## p(2×2)-O/Ir(111) (0.25 ML, fcc hollow), surface Ir atom (bonded to 9 Ir, and to Cl of the adsorbate; 1.2 Å below the adsorbate-free surface's top heavy atom; one of 2 alike) beside intact adsorbed TaCl5, 0.98 nm⁻² coverage
RPBE ΔSCF on r²SCAN+rVV10 geometries results
remark: its lab check passed, but had no case like this; at best metastable, as a reacted form is lower; a bond of the surface opens
EB(Ir 4f7/2) (EF = 0, calibrated to one experimental line): 60.50 eV
XPS chemical shift of Ir 4f7/2 from the substrate component: -0.31 eV